Calculated properties

| formula | symmetry | method | result |
|---|---|---|---|
| SrMgAg2Al2 | P-3m1, no. 164 | DFT-r2SCAN | nearest neighbours (Ag–Al) 2.62 Å; nearest neighbours (Mg–Ag) 2.95 Å; nearest neighbours (Sr–Al) 3.52 Å |
| Tl4PoO | P21/m, no. 11 | r²SCAN+rVV10 | nearest neighbours (Tl–O) 2.29 Å; nearest neighbours (Tl–Po) 3.22 Å |